Simulation summary

| Compound | System | Method | Remark | ¹⁷O quadrupolar coupling constant C_Q [MHz] |
|---|---|---|---|---|
| amorphous phase of InGaZnO4 (270 K/ps quench) | O atom (bonded to 1 In, 1 Ga and 1 Zn; 2.66 Å from the defect) at an O vacancy (charge 0; the missing O was bonded to 2 In and 2 Zn; nearest metals Zn at 1.7 Å, In at 1.9 Å, In at 2.1 Å, Zn at 2.6 Å and Zn at 3.2 Å) | HSE06 on r2SCAN geometries | such values missed their lab check; a learned potential made the glass | 5.56 |